Calculated properties

rev-vdW-DF2//r2SCAN+rVV10 predicts that the reaction Cu* + CNCH3(g) → Cu(CNCH3)* at a top Cu atom (originally bonded to 4 Cl) on CuCl2(001) (1.67 nm² cell) (remark: not checked against measurements; a lower magnetic state may exist; a structure isn't fully relaxed; another spin state is close in energy; includes a change of distant moments; its electronic state is in doubt) has a ΔE_uptake of the ligand of -1.22 eV.